DFT results

formula & space group & experiment & functional & energy of formation [eV per atom] \\
\hline
K$_{2}$HfCl$_{6}$ (potassium hafnium chloride) & P321, No. 150 & K2HfCl6 (Fm-3m): formation enthalpy -1957 kJ/mol (298 K) & r²SCAN & -2.24 \\
V-Re-Ga compound VReGa$_{8}$ & Pm$\bar{3}$m, No. 221 & - & r²SCAN & -0.21 \\
Nb-V-Sn compound Nb$_{5}$VSn$_{2}$ & P$\bar{4}$m2, No. 115 & - & GGA-PBE & -0.13 \\
Cs4Pb9 & I4mm & - & r²SCAN & -0.31 \\
CsBaBi & P4/nmm & - & r²SCAN & -0.89 \\
BaBeTe$_{2}$ (barium beryllium telluride) & C2/c, No. 15 & - & r²SCAN & -1.17 \\
Co$_{9}$NiH$_{2}$ (cobalt nickel hydride) & R$\bar{3}$m, No. 166 & - & r²SCAN & 0.03 \\
KYCd$_{2}$Te$_{4}$ (potassium yttrium cadmium telluride) & C2/m, No. 12 & - & HSEsol & -1.01 \\